Simulation summary

Within r²SCAN ΔSCF on r²SCAN+rVV10 geometries, a C atom (in a molecule with no bond to the surface; bonded to 3 H and C; one of 6 alike) of intact adsorbed W(NtBu)2(NMe2)2 on hydroxylated α-Al2O3(0001) slab carrying 15.3 bridging OH groups per square nanometer of surface (coverage = 0.73/nm2) (remark: not checked against measurements) is found to have a core-level C 1s binding-energy shift (relative to C bonded to 3 H and C in gaseous W(NtBu)2(NMe2)2) of -0.76 eV, an initial-state part of the C 1s shift (relative to C bonded to 3 H and C in gaseous W(NtBu)2(NMe2)2) of 0.01 eV and a final-state (screening) part of the C 1s shift (relative to C bonded to 3 H and C in gaseous W(NtBu)2(NMe2)2) of -0.77 eV.
A C atom (in C4CrO4; bonded to O and Cr, and to Rh of the surface; C-O 1.17 Å, C-Cr 2.02 Å, C-surface Rh 2.03 Å) of reacted Cr(CO)6 (split into C4CrO4 (on Rh) and 2 × CO (on Rh)) on uncovered (111) face of rhodium (coverage = 1.01/nm2) was studied in PBEsol ΔSCF on r²SCAN+rVV10 geometries (remark: not checked against measurements; other products may be lower), where its core-level C 1s binding-energy shift (relative to C bonded to O and Cr in gaseous Cr(CO)6, after adding the adsorbate-free surface's work function) equals -3.10 eV.
Within PBEsol ΔSCF on r²SCAN+rVV10 geometries, a C atom (bonded to 2 H, N and C; one of 2 alike) of intact adsorbed HNEt2 on amorphous HfO2 surface with OH at an areal density of 6.7 nm⁻² (coverage = 0.84/nm2) (remark: not checked against measurements; one small patch, and a learned potential made the glass) is found to have a core-level C 1s binding-energy shift (relative to C bonded to 2 H, N and C in gaseous HNEt2) of -1.00 eV.
A C atom (bonded to 2 H, N and C; one of 4 alike) of intact adsorbed SiH2(NEt2)2 on bare (100)-oriented silicon surface with asymmetric dimers in a primitive (2×2) pattern (coverage = 0.42/nm2) was studied in r²SCAN ΔSCF on r²SCAN+rVV10 geometries (remark: not checked against measurements; partly dissociated, with a bond stretched by over 18%; at best metastable, as a reacted form is lower), where its core-level C 1s binding-energy shift (relative to C bonded to 2 H, N and C in gaseous SiH2(NEt2)2) equals -0.57 eV, its initial-state part of the C 1s shift (relative to C bonded to 2 H, N and C in gaseous SiH2(NEt2)2) equals 1.32 eV and its final-state (screening) part of the C 1s shift (relative to C bonded to 2 H, N and C in gaseous SiH2(NEt2)2) equals -1.89 eV.
Within RPBE ΔSCF on r²SCAN+rVV10 geometries, a C atom (in CO; bonded to O, and to 4 Ta of the surface) of the adsorbed product of the step Mo(CO)6 → Mo(CO)5* + CO* on uncovered (110) face of tantalum (coverage = 0.81/nm2) (remark: not checked against measurements; the product may have lower forms) is found to have a core-level C 1s binding-energy shift (relative to C bonded to O and Mo in gaseous hexacarbonylmolybdenum, after adding the adsorbate-free surface's work function) of -4.27 eV.
A C atom (bonded to 3 H and C; one of 2 alike) of intact adsorbed ZnEt2 on β-Si3N4(10-10) surface with 4.5 NH2 and 4.5 NH groups per nm² (coverage = 0.76/nm2) was studied in HSE06 ΔSCF on r²SCAN+rVV10 geometries (remark: not checked against measurements), where its core-level C 1s binding-energy shift (relative to C bonded to 3 H and C in gaseous ZnEt2) equals -1.75 eV.
A C atom (bonded to 3 H and C; 2.8 Å above the adsorbate-free surface's top heavy atom; one of 2 alike) of intact adsorbed tBuCOOH on bare TiN (100) substrate (coverage = 0.86/nm2) was studied in r²SCAN ΔSCF on r²SCAN+rVV10 geometries (remark: not checked against measurements; at best metastable, as a reacted form is lower; the hole is probably overscreened in this small cell), where its core-level C 1s binding-energy shift (relative to C bonded to 3 H and C in gaseous tBuCOOH, a mean over 3 such atoms, after adding the adsorbate-free surface's work function) equals -1.99 eV and its final-state (screening) part of the C 1s shift (relative to C bonded to 3 H and C in gaseous tBuCOOH, a mean over 3 such atoms, after adding the adsorbate-free surface's work function) equals -1.98 eV.
A C atom (in C8H23HfN4; bonded to 3 H and N; C-N 1.47 Å; one of 2 alike) of the adsorbed product of the step O-Hf(NEtMe)3* + Me2NNH2 → O-Hf(NEtMe)2(NHNMe2)* + HNEtMe (earlier: Hf(NEtMe)4 binds at O-H and loses NEtMe as HNEtMe) on hydroxylated α-cristobalite SiO2(101) (single silanols, 4.9 OH/nm²) (coverage = 0.61/nm2) was studied in PBEsol ΔSCF on r²SCAN+rVV10 geometries (remark: not checked against measurements; the product may have lower forms), where its core-level C 1s binding-energy shift (relative to C bonded to 3 H and N in gaseous Me2NNH2, a mean over 2 such atoms) equals -0.20 eV.
Within HSE06 ΔSCF on r²SCAN+rVV10 geometries, a C atom (in CH3; bonded to 3 H, and to Ga of the surface; one of 2 alike) of reacted AlMe3 (split into CH3Al (on Ga and N) and 2 × CH3 (on Ga)) on bare GaN (10-10) substrate (coverage = 1.01/nm2) (remark: not checked against measurements; other products may be lower) is found to have a core-level C 1s binding-energy shift (relative to C bonded to 3 H and Al in gaseous AlMe3) of -1.12 eV.
A C atom (bonded to H and 2 C; one of 3 alike) of intact adsorbed pyridine on wurtzite ZnO(10-10) bearing 11.9 F per nm² after fluorination (coverage = 0.75/nm2) was studied in r²SCAN ΔSCF on r²SCAN+rVV10 geometries (remark: not checked against measurements; the surface is metastable, as it has a lower form; a bond of the surface opens), where its core-level C 1s binding-energy shift (relative to C bonded to H and 2 C in gaseous pyridine, a mean over 3 such atoms) equals 0.95 eV, its initial-state part of the C 1s shift (relative to C bonded to H and 2 C in gaseous pyridine, a mean over 3 such atoms) equals 1.88 eV and its final-state (screening) part of the C 1s shift (relative to C bonded to H and 2 C in gaseous pyridine, a mean over 3 such atoms) equals -0.93 eV.
The (C(i)–Ti(Si)) defect complex in 4H-SiC (4H polytype, charge 0, on the Si site with 4 C at 1.88 to 1.89 Å and the C site with 4 Si at 1.89 Å, atom: C with 3 Si at 1.83 Å and 1 Ti at 2.06 Å, 2.1 Å from the defect) was studied in PBEsol ΔSCF on r²SCAN geometries (remark: such values missed their lab check), where its core-level C 1s binding-energy shift (relative to the same site in the perfect crystal) equals -0.97 eV and its core-level C 1s binding-energy shift (relative to the mean over C's sites in the perfect crystal) equals -1.00 eV.
A C atom (bonded to 3 H and N; one of 4 alike) of intact adsorbed Hf(NEtMe)4 on half-monolayer (2×1) phase of O in triply coordinated sites on Mo(110) (coverage = 0.55/nm2) was studied in PBEsol ΔSCF on r²SCAN+rVV10 geometries (remark: not checked against measurements; at best metastable, as a reacted form is lower), where its core-level C 1s binding-energy shift (relative to C bonded to 3 H and N in gaseous Hf(NEtMe)4, a mean over 4 such atoms, after adding the adsorbate-free surface's work function) equals -0.69 eV.
A C atom (bonded to 4 Si at 1.86 to 1.90 Å; 2.3 Å from the defect's centre; 3.7 Å into the 4H-SiC from the interface) at interstitial H (charge -1; 5.5 Å into the 4H-SiC from the interface) in a stack of SiO2/4H-SiC(1-100) stack was studied in PBEsol ΔSCF on HSE06 geometries (remark: atoms' shifts narrowly missed their lab check; one small model of the interface), where its core-level C 1s binding-energy shift (relative to the mean line inside the 4H-SiC without the defect) equals -0.60 eV, its initial-state part of the C 1s shift (relative to the mean line inside the 4H-SiC without the defect) equals -0.58 eV and its final-state (screening) part of the C 1s shift (relative to the mean line inside the 4H-SiC without the defect) equals -0.02 eV.
Within HSE06 ΔSCF on r²SCAN+rVV10 geometries, a C atom (in C4F6; bonded to 2 F and 2 C; one of 2 alike) of reacted hexafluorobutadiene (rearranged) on bare, unpassivated (101) surface of the anatase polymorph of TiO2 (coverage = 0.86/nm2) (remark: not checked against measurements; other products may be lower) is found to have a core-level C 1s binding-energy shift (relative to C bonded to 2 F and C in gaseous C4F6) of 0.40 eV.
A C atom (bonded to 3 H and C; one of 4 alike) of intact adsorbed SiH2(NEt2)2 on Ru(0001), with a full layer of H in fcc hollows (coverage 0.63 per nm²) was studied in PBEsol ΔSCF on r²SCAN+rVV10 geometries (remark: not checked against measurements; at best metastable, as a reacted form is lower), where its core-level C 1s binding-energy shift (relative to C bonded to 3 H and C in gaseous SiH2(NEt2)2, after adding the adsorbate-free surface's work function) equals -0.55 eV.
Within r²SCAN ΔSCF on r²SCAN+rVV10 geometries, a C atom (in C6H16NSi; bonded to 3 H and C; one of 4 alike) of reacted SiH3(NiPr2) (split into C6H16NSi (on Cu) and H (on Cu)) on bare Cu(111) (coverage 1.14 per nm²) (remark: not checked against measurements; other products may be lower; the hole is probably overscreened in this small cell; a charge-transfer final state, so the main line may lie higher) is found to have a core-level C 1s binding-energy shift (relative to C bonded to 3 H and C in gaseous SiH3(NiPr2), after adding the adsorbate-free surface's work function) of -0.09 eV.
A C atom (bonded to 2 H and 2 C; one of 2 alike) of intact adsorbed tricarbonyl(1,3-cyclohexadiene)ruthenium on hydroxylated monoclinic ZrO2(-111), with 4.5 bridging OH per nm² (coverage 0.75 per nm²) was studied in PBEsol ΔSCF on r²SCAN+rVV10 geometries (remark: not checked against measurements), where its core-level C 1s binding-energy shift (relative to C bonded to 2 H and 2 C in gaseous Ru(chd)(CO)3) equals -0.46 eV.
Within r²SCAN ΔSCF on r²SCAN+rVV10 geometries, a C atom (bonded to H, 2 C and Ru, and to Co of the surface) of intact adsorbed RuCp2 on uncovered (0001) face of cobalt (coverage = 1.19/nm2) (remark: not checked against measurements; partly dissociated, with a bond stretched by over 18%; at best metastable, as a reacted form is lower) is found to have a core-level C 1s binding-energy shift (relative to C bonded to H, 2 C and Ru in gaseous RuCp2, after adding the adsorbate-free surface's work function) of -0.92 eV, an initial-state part of the C 1s shift (relative to C bonded to H, 2 C and Ru in gaseous RuCp2, after adding the adsorbate-free surface's work function) of 1.62 eV and a final-state (screening) part of the C 1s shift (relative to C bonded to H, 2 C and Ru in gaseous RuCp2, after adding the adsorbate-free surface's work function) of -2.54 eV.
Within HSE06 ΔSCF on r²SCAN+rVV10 geometries, a C atom (bonded to 3 H and Al, and to Al of the surface) of intact adsorbed AlMe2Cl on (0001) surface of AlN with three fluorine atoms for every four outermost aluminum atoms (coverage = 1.00/nm2) (remark: not checked against measurements; the slab has an unscreened polarization field; at best metastable, as a reacted form is lower; a bond of the surface opens) is found to have a core-level C 1s binding-energy shift (relative to C bonded to 3 H and Al in gaseous AlMe2Cl) of 0.39 eV.